{"formula": "wet-chemical scission of the hafnium silicate model compound HfF3–OSi(OH)3 at its Hf–O bond by aqueous H2O2 along a pathway that conserves the O–O bond", "case": "microsolvated by 3 extra waters, 1 mol/L etchant, metal binds the entering ligand first", "xc": "ωB97M-V/SMD//B3LYP-D4", "remark": "this method missed its lab check; the change with temperature is unreliable; B3LYP-D4 and ωB97M-V disagree, so the saddle may be misplaced; the metal has fewer neighbors than in many solids, so may react far more easily than its film; the metal may hold too few waters; ωB97M-V's barriers on metals are below measured ones; forms with a further bridge, which can be much lower, were left out", "overall free-energy barrier ΔG‡ (80 °C, largest climb from the reactants or any earlier minimum) [kJ/mol]": 36.3, "log10 of the pseudo-first-order Eyring rate constant per bond in s⁻¹ at 80 °C and 1 mol/L etchant": 7.5}
{"formula": "Ge-Ge bond-breaking step in germanium etching by aqueous F⁻ (cluster model GeH2(GeH3)-GeH3)", "case": "direct reaction in 1 M etchant without forming an adduct, 2 extra explicit solvent waters", "xc": "ωB97M-V/SMD//B3LYP-D4", "remark": "this method missed its lab check; the change with temperature is unreliable; ωB97M-V's barriers for Ge and SiGe are far above those from measured etch rates", "overall free-energy barrier ΔG‡ (80 °C, largest climb from the reactants or any earlier minimum) [kJ/mol]": 150.8, "log10 of the pseudo-first-order Eyring rate constant per bond in s⁻¹ at 80 °C and 1 mol/L etchant": -9.4}
{"formula": "aqueous silicon–hydrogen bond oxidation in the Si(SiH3)3–H cluster model of Si with H2O2 as the oxidizer", "case": "concerted oxidation with 6 additional explicit waters, etchant concentration 1 mol L⁻¹", "xc": "ωB97M-V/SMD//B3LYP-D4", "remark": "this method missed its lab check; the change with temperature is unreliable", "overall free-energy barrier ΔG‡ (80 °C, largest climb from the reactants or any earlier minimum) [kJ/mol]": 157.2, "log10 of the pseudo-first-order Eyring rate constant per bond in s⁻¹ at 80 °C and 1 mol/L etchant": -10.4}
{"formula": "Al–O scission reaction between HBr and a water-solvated aluminum silicate cluster (Al(OH)2(H2O)-OSi(OH)3)", "case": "3 more waters included explicitly, 1 mol dm⁻³ etchant with its components already associated, metal first takes up the new ligand", "xc": "ωB97M-V/SMD//B3LYP-D4", "remark": "this method missed its lab check; the change with temperature is unreliable; the metal has fewer neighbors than in many solids, so may react far more easily than its film; the metal may hold too few waters; ωB97M-V's barriers on metals are below measured ones; forms with a further bridge, which can be much lower, were left out", "overall free-energy barrier ΔG‡ (80 °C, largest climb from the reactants or any earlier minimum) [kJ/mol]": 68.8, "base-10 logarithm of the per-bond Eyring rate in s⁻¹ at 80 °C and a pre-associated etchant concentration of 1 mol L⁻¹": 2.7}
{"formula": "H3PO4 attack on the Si-O bond of the cluster Si(OH)3-OC2H5 representing deposited SiO2, aqueous phase", "case": "associative attack at 1 molar etchant, with 3 more water molecules included explicitly", "xc": "ωB97M-V/SMD//B3LYP-D4", "remark": "this method missed its lab check; the change with temperature is unreliable", "overall free-energy barrier ΔG‡ (80 °C, largest climb from the reactants or any earlier minimum) [kJ/mol]": 76.4, "log10 of the pseudo-first-order Eyring rate constant per bond in s⁻¹ at 80 °C and 1 mol/L etchant": 1.6, "overall free-energy barrier ΔG‡ (160 °C, largest climb from the reactants or any earlier minimum) [kJ/mol]": 94.9, "log10 of the pseudo-first-order Eyring rate constant per bond in s⁻¹ at 160 °C and 1 mol/L etchant": 1.5}
{"formula": "Sn(OH)3-NHSn(OH)3 + H2O reaction (aq, Sn–N cleavage, cluster model of oxidized Sn nitride surface)", "case": "3 extra explicit H2O, pure water, hydrolysis reaction", "xc": "ωB97M-V/SMD//B3LYP-D4", "remark": "this method missed its lab check; the change with temperature is unreliable; the metal has fewer neighbors than in many solids, so may react far more easily than its film; the metal may hold too few waters; ωB97M-V's barriers on metals are below measured ones; forms with a further bridge, which can be much lower, were left out", "overall free-energy barrier ΔG‡ (80 °C, largest climb from the reactants or any earlier minimum) [kJ/mol]": 70.7, "log10 of the per-bond transition state theory rate in s⁻¹ at 80 °C in pure H2O": 2.4, "overall free-energy barrier ΔG‡ (160 °C, largest climb from the reactants or any earlier minimum) [kJ/mol]": 72.9, "log10 of the per-bond transition state theory rate in s⁻¹ at 160 °C in pure H2O": 4.2}
{"formula": "aqueous cleavage of the Si-Sb bond of Si(OH)3-SbH2 (a cluster model of antimony-doped silicon) by HF", "case": "associative attack at 1 molar etchant, with 3 more water molecules included explicitly", "xc": "ωB97M-V/SMD//B3LYP-D4", "remark": "this method missed its lab check; the change with temperature is unreliable", "overall free-energy barrier ΔG‡ (80 °C, largest climb from the reactants or any earlier minimum) [kJ/mol]": 65.3, "log10 of the pseudo-first-order Eyring rate constant per bond in s⁻¹ at 80 °C and 1 mol/L etchant": 3.2}
{"formula": "breaking of the Si-O bond in a cluster model of SiO2, Si(OH)2F-OSiH3, on reaction with F⁻ in the aqueous phase", "case": "+1 explicit H2O, [etchant] = 1 M, associative route", "xc": "ωB97M-V/SMD//B3LYP-D4", "remark": "this method missed its lab check; the change with temperature is unreliable; with so few waters the barrier may be far off", "overall free-energy barrier ΔG‡ (80 °C, largest climb from the reactants or any earlier minimum) [kJ/mol]": 65.1, "log10 of the pseudo-first-order Eyring rate constant per bond in s⁻¹ at 80 °C and 1 mol/L etchant": 3.2}
{"formula": "the aqueous cleavage of the Si-Si bond of Si(SiH3)F2-SiH3 (a cluster model of silicon) by F⁻", "case": "no further explicit waters, etchant at 1 mol/L, associative path", "xc": "ωB97M-V/SMD//B3LYP-D4", "remark": "this method missed its lab check; the change with temperature is unreliable; rough, as its top isn't a saddle; with so few waters the barrier may be far off", "overall free-energy barrier ΔG‡ (80 °C, largest climb from the reactants or any earlier minimum) [kJ/mol]": 65.2, "log10 of the pseudo-first-order Eyring rate constant per bond in s⁻¹ at 80 °C and 1 mol/L etchant": 3.2}